compound & space group & method & bulk modulus [GPa] \\
\hline
Y2TeO6 & P321 & r2SCAN & 131 \\
NiPd3 & P4/nmm & r2SCAN & 189 \\